Calculated properties

Bi3La3SeTe2Y3 in Cm, at 2 GPa
functional: r2SCAN
near-Fermi-level density of states (DOS, window half-width ≈ 0.4 eV): 0.450 states/eV per atom

W3VC4 in Pmm2
functional: r2SCAN
near-Fermi-level density of states (DOS, window half-width ≈ 0.2 eV): 0.416 states/eV per atom

Cd2OSe in I-42d
functional: PBE0
atomic volume: 22 Å^3/atom

Au3Bi2H3La3Sb in R3
functional: r2SCAN
m_h* (harmonic average over directions): 0.138 mₑ

AgAl2BaZn in Imm2
functional: PBEsol
lowest optical-branch frequency at the BZ center (negative for an imaginary mode): 53.37 1/cm

AlNi2Pd in P4/mmm, -0.5% uniaxial strain along [001]
functional: HSE06
calculated bandgap energy: 0.0 eV

ZnIn2GeN4 in Pm
functional: r2SCAN
average distance from the In site to its 4 nearest neighbors: 2.127 Å

CoMo4P in I422
functional: r2SCAN
atomic volume: 14 Å^3/atom